Computed values

When the point defect Sb$_{\mathrm{Se}}$ (site 2 of 4) in 4Hc-tantalum diselenide (site fraction 1/24) is calculated with DFT (LDA), the density of electronic states g(E) within roughly 0.4 eV on either side of the Fermi level is 0.670 states/eV per atom.
We ran rSCAN on the point defect In$_{\mathrm{Si}}$ in CaF2-type nickel disilicide (site fraction 1/16) and found that its density of electronic states g(E) within roughly 0.4 eV on either side of the Fermi level is 0.262 states/eV per atom.
We ran revPBE on the point defect Ag$_{\mathrm{Au}}$ (next to 2 Au, 3 In and 4 Sn) in Au$_4$In$_3$Sn intermetallic in Pmm2 (25% Ag doping) and found that its density of electronic states g(E) within roughly 0.4 eV on either side of the Fermi level is 0.355 states/eV per atom.
We ran DFT-PBE on the point defect Sn$_{\mathrm{Ga}}$ (next to 3 As and 1 Sb) in In$_2$Ga$_2$As$_3$Sb in R3m (12.5% Sn doping) and found that its density of electronic states g(E) within roughly 0.4 eV on either side of the Fermi level is 0.097 states/eV per atom.
We ran DFT-PBE on the neutral point defect V$_{\mathrm{O}}$ (next to 2 Cu) in distrontium cuprate in Immm (30-site supercell) and found that its density of electronic states g(E) within roughly 0.4 eV on either side of the Fermi level is 0.145 states/eV per atom.
We ran optB88-vdW on the neutral point defect V$_{\mathrm{Hf}}$ (next to 3 C and 3 N) in Hf$_4$CN$_3$ in R$\bar{3}$m (32-site supercell) and found that its density of electronic states g(E) within roughly 0.4 eV on either side of the Fermi level is 0.238 states/eV per atom.
When InSn$_3$ intermetallic in Fm$\bar{3}$m is calculated with DFT-r2SCAN (remark: doubtful), the density of electronic states g(E) within roughly 0.4 eV on either side of the Fermi level is 0.559 states/eV per atom.
We ran DFT-r2SCAN on hafnium cobalt nickel silicide (HfCoNiSi$_2$) in C2/m (remark: doubtful: a missing or small moment may come from starting with too little spin, or none) and found that its density of electronic states g(E) within roughly 0.4 eV on either side of the Fermi level is 0.581 states/eV per atom.
We ran LAK on the neutral point defect V$_{\mathrm{Al}}$ (site 4 of 4) in WPt$_6$Al$_6$ intermetallic in Cm (26-site supercell) and found that its density of electronic states g(E) within roughly 0.4 eV on either side of the Fermi level is 0.364 states/eV per atom.
When the neutral point defect V$_{\mathrm{Ru}}$ in yttrium ruthenium silicide (YRu$_2$Si$_2$) in I4/mmm (25-site supercell) is calculated with DFT-r2SCAN, the density of electronic states g(E) within roughly 0.4 eV on either side of the Fermi level is 0.504 states/eV per atom.
When TaW$_3$GeSi$_7$ in Cm is calculated with r²SCAN+SOC, the density of electronic states g(E) within roughly 0.4 eV on either side of the Fermi level is 0.203 states/eV per atom.
When a two-dimensional (2D) nanosheet of ZrTiTeSe$_3$ is calculated with DFT (LDA), the density of electronic states g(E) within roughly 0.4 eV on either side of the Fermi level is 0.280 states/eV per atom.
When ThCr2Si2-type Ba-122 is calculated with DFT-r2SCAN (remark: doubtful), the density of electronic states g(E) within roughly 0.4 eV on either side of the Fermi level is 0.711 states/eV per atom.
We ran DFT-r2SCAN on the neutral point defect O$_{\mathrm{i}}$ in C15 HfFe$_2$ (24-site supercell) and found that its density of electronic states g(E) within roughly 0.4 eV on either side of the Fermi level is 0.485 states/eV per atom, its spin polarisation near the Fermi level is -8.87 %, its total magnetization of the cell is 29.71 Bohr magnetons and its maximum local spin moment is 2.485 Bohr magnetons.
When the neutral point defect C$_{\mathrm{i}}$ in hP12-tungsten diboride in P6$_3$/mmc (48-site supercell) is calculated with DFT-PBE, the density of electronic states g(E) within roughly 0.4 eV on either side of the Fermi level is 0.279 states/eV per atom.
We ran r²SCAN+rVV10 on Mn$_2$PtNi$_5$ intermetallic in P4/mmm and found that its density of electronic states g(E) within roughly 0.4 eV on either side of the Fermi level is 0.585 states/eV per atom, its spin polarisation near the Fermi level is -21.04 % and its maximum local spin moment is 3.571 Bohr magnetons.
When Cd substituting for Cu in CaCuP in P63/mmc (12.5% Cd) is calculated with DFT-PBE (remark: doubtful), the density of electronic states g(E) within roughly 0.4 eV on either side of the Fermi level is 0.226 states/eV per atom.
We ran DFT-PBEsol on a (11$\bar{2}$0)-oriented surface of nickeline (nickel arsenide) in P6$_3$/mmc (slab thickness = 5.5 Å) and found that its density of electronic states g(E) within roughly 0.4 eV on either side of the Fermi level is 0.674 states/eV per atom.
We ran DFT-PBE on V substituting for Ti in ZrTiNbN3 in I4mm (1 in 5) and found that its density of electronic states g(E) within roughly 0.4 eV on either side of the Fermi level is 0.413 states/eV per atom.
We ran DFT-PBE on the point defect Sb$_{\mathrm{Ge}}$ in WGeSi in I4mm (site fraction 1/9) and found that its density of electronic states g(E) within roughly 0.4 eV on either side of the Fermi level is 0.206 states/eV per atom.
When the neutral point defect V$_{\mathrm{S}}$ (site 2 of 2) in GeSSe in P3m1 (24-site supercell) is calculated with DFT (LDA), the density of electronic states g(E) within roughly 0.4 eV on either side of the Fermi level is 0.232 states/eV per atom.
When the neutral point defect Si$_{\mathrm{Ge}}$ in GeSi$_4$C in P3m1 (24-site supercell) is calculated with DFT-r2SCAN, the density of electronic states g(E) within roughly 0.4 eV on either side of the Fermi level is 0.093 states/eV per atom.
When the point defect In$_{\mathrm{Ge}}$ (5-fold site) in lanthanum iridium germanide (LaIrGe$_3$) in I4mm (site fraction 1/15) is calculated with r²SCAN+SOC, the density of electronic states g(E) within roughly 0.4 eV on either side of the Fermi level is 0.304 states/eV per atom.
We ran DFT-PBE on titanium tantalum oxide (TiTaO$_4$) in P2$_1$/c and found that its density of electronic states g(E) within roughly 0.4 eV on either side of the Fermi level is 0.464 states/eV per atom, its spin polarisation near the Fermi level is 61.43 % and its maximum local spin moment is 0.504 Bohr magnetons.